{"compound": "W substituting for Mo at the (112)[1-10] symmetric tilt grain boundary in C11b MoSi2", "system": "1.22 solute atoms per nm²", "method": "r²SCAN", "remark": "the solute's site lies off the boundary plane", "nearest-neighbour W–Si spacing (minimum) [Å]": 2.59, "Q_Bader of solute W [e]": 0.32, "expansion normal to the boundary relative to the clean boundary [Å]": 0.00}
{"compound": "W on the Ti sublattice at the (113) twin in C54 TiSi2", "system": "1.4 at./nm² of solute, a < b < c", "method": "r²SCAN", "remark": "the solute's site lies off the boundary plane", "nearest-neighbour W–Si spacing (minimum) [Å]": 2.47, "Q_Bader of solute W [e]": -0.02, "expansion normal to the boundary relative to the clean boundary [Å]": 0.01}